Simulation summary

| Formula | Space group | System | Method | Remark | Au displacement from the ideal lattice site [angstrom] |
|---|---|---|---|---|---|
| 4H-SiC | P63mc | substitutional Au impurity at the C site (Au_C), polytype: 4H, site: C (hexagonal), charge: +3 e | r²SCAN | - | 0.02 |
| Si | - | substitutional Au atom (Au_Si), in the q = -1 charge state | r²SCAN | rough, as its electronic state depends on the k-points | 0.04 |